Calculated properties

crystal	space group	system	method	result
In$_2$YBa$_3$O$_4$	P2$_1$/m	-	GGA-PBEsol	bulk modulus 51 GPa
MgSeO$_3$·3H$_2$O	P2$_1$3	-	r²SCAN	bulk modulus 42 GPa
AlY$_4$LiSi$_2$	Pmm2	-	r²SCAN	theoretical density 3.92 g/cm3; ΔE vs. competing phases 151 meV per atom; atomisation energy per atom 4.36 eV/atom; N(E$_F$) 0.54 per eV per atom
GaAlTe2	C2/c	-	r²SCAN	theoretical density 4.39 g/cm3; ΔE vs. competing phases 143 meV per atom; atomisation energy per atom 3.07 eV/atom
Hg$_2$Zr$_2$Hf$_2$CN$_2$(0001) surface	P$\bar{3}$m1	-	r²SCAN	work function φ 4.40 eV
silicon diselenide (SiSe$_2$)	P2$_1$/c	-	HSE06+D3	net magnetization 0.00 μ_B/atom
Re$_2$W$_3$Ta$_2$Lu$_2$	I4/mmm	-	r²SCAN+rVV10	ΔE$_f$ -0.13 eV/atom
Cu$_3$YS$_3$(011) surface	Pnma	-	r²SCAN	ionization potential (IP) 5.12 eV
TaThN$_3$(121) surface	Pnma	-	r²SCAN	surface energy γ 1.54 J m⁻²
Sc$_8$HTe$_{12}$	C2	NSP calculation	r²SCAN+rVV10	volume 28.2 Å^3/atom
RhGa$_3$O$_6$	C2/m	-	r²SCAN	bulk modulus 183 GPa
RbGa3O5	Pmma	-	r²SCAN	volume 12.2 Å^3/atom
Nd7ThRu8O24	Pm	(100) surface	r²SCAN	surface energy γ 1.67 J m⁻²
NbAlSrBaO$_6$	F$\bar{4}$3m	-	HSE06	calculated smallest direct gap 4.49 eV; bandgap calculated with spin–orbit coupling (SOC) 4.46 eV
RuMg$_2$H$_6$	Fm$\bar{3}$m	-	HSE06	calculated energy gap 4.54 eV
Ba$_{24}$LiSb$_6$I$_{29}$	Cm	-	r²SCAN	volume 51.8 Å^3/atom
Hg$_{12}$Sr$_3$TeS$_{14}$	C2	-	r²SCAN+rVV10	bulk modulus 23 GPa
Sr$_3$AsN(100) surface	Pnma	-	r²SCAN	surface energy γ 0.66 J m⁻²
Bi$_3$Se$_2$S$_2$(111) surface	C2/m	-	r²SCAN	non-dissociative H$_2$O adsorption energy with the r2SCAN functional -0.42 eV
HfOS	P213	-	r²SCAN+rVV10	shear modulus G 66 GPa; Young's modulus of elasticity 173 GPa
Pd$_2$Ti$_5$C$_4$(0001) surface	R$\bar{3}$m	-	r²SCAN	surface energy γ 0.98 J m⁻²
IrPb$_2$O$_4$	Pbam	-	HSE06	calculated energy gap 0.00 eV
silver sulfide (Ag$_2$S)	Pn$\bar{3}$m	(311) surface plane	r²SCAN	surface energy γ 0.27 J m⁻²
V$_3$BiO$_9$	C2/m	-	HSE06	bandgap calculated with spin–orbit coupling (SOC) 2.53 eV